DFT results

According to r²SCAN, rhombohedral NbHfC2 [R-3m] (+2% biaxial strain in the (11-20) plane) has a resistivity ρ at 300 K of 27.6 micro-ohm cm. At the GGA-PBEsol level, ZrAuZn2 [Fm-3m] (on the lattice of TiAuZn2) shows a resistivity ρ at 300 K of 34.5 micro-ohm cm. At the GGA-PBEsol level, trigonal VNb3Si2C2 [P3m1] (on the lattice of Nb3VGa2C2) shows a resistivity ρ at 300 K of 25.2 micro-ohm cm. According to r²SCAN, hexagonal SnNi [P63/mmc] has a resistivity ρ at 300 K of 6.3 micro-ohm cm. At the GGA-PBEsol level, tetragonal Al5RhRu4 [P4/m] shows a resistivity ρ at 300 K of 9.3 micro-ohm cm. At the r²SCAN level, cubic AlRhMo6 [Pm-3] shows a resistivity ρ at 300 K of 86.1 micro-ohm cm. According to GGA-PBEsol, trigonal Rh2MgYGe2 [P-3m1] has a resistivity ρ at 300 K of 19.3 micro-ohm cm. According to GGA-PBEsol, tetragonal Ag3Ni [P4/mmm] has a resistivity ρ at 300 K of 4.3 micro-ohm cm. At the GGA-PBEsol level, trigonal Al9RhMoW [P312] shows a resistivity ρ at 300 K of 45.9 micro-ohm cm. At the r²SCAN level, Mg4La [I4/m] shows a resistivity ρ at 300 K of 41.6 micro-ohm cm. At the GGA-PBEsol level, CaRuRhP2 [I-4m2] shows a resistivity ρ at 300 K of 27.6 micro-ohm cm. According to r²SCAN, tetragonal Cu2RhMg [I-4m2] (on the lattice of MgAgCu2) has a resistivity ρ at 300 K of 13.6 micro-ohm cm. According to r²SCAN, Mg6Zn2N [Fm-3m] has a resistivity ρ at 300 K of 9.0 micro-ohm cm. According to r²SCAN, tetragonal AlTiSb [P4/nmm] has a resistivity ρ at 300 K of 37.9 micro-ohm cm. According to r²SCAN, hexagonal GaAgTi6 [P-6m2] (remark: doubtful) has a resistivity ρ at 300 K of 177.5 micro-ohm cm. At the GGA-PBEsol level, Mo2Al3 [C2/m] shows a resistivity ρ at 300 K of 68.0 micro-ohm cm.